Computed values

Formula, Space group, Case, Method, Result
Al3Sb2As, I-4m2, -, B3PW91, calculated band gap 1.99 eV
CaCu2Si2, I4/mmm, -, DFT-LDA, formation energy -0.47 eV/atom
ordered AlP0.5Sb0.5, R-3m, -, r2SCAN meta-GGA, formation energy -0.15 eV/atom
L12 MgAg3, Pm-3m, -0.8% biaxial strain parallel to (001), WC, calculated band gap 0.00 eV
Pt2Si3, P-3m1, -, GGA-PBEsol, volume 15.8 Å³/atom
tetragonal silver indium disulfide, -, -, GGA-PBE, formation energy -0.44 eV/atom
silver subfluoride (Ag2F), P-3m1, "+2% uniaxial strain along [1-100], other dimensions held", RPBE, "density of states within about 0.2 eV of the Fermi level 0.134 states/eV per atom; Drude plasma energy (mean over directions) 4.359 eV; resistivity times mean free path, ρλ (mean over directions) 25.35 10⁻¹⁶ Ω m²; energy relative to the unstrained cell 1.369 meV/atom; uniaxial stress, positive in tension 1.357 GPa"
hcp Zn, P63/mmc, +1.2% uniaxial strain along [11-20], MACE-MPA-0 (machine-learned potential), "energy relative to the unstrained cell 0.516 meV/atom; uniaxial stress, positive in tension 0.864 GPa"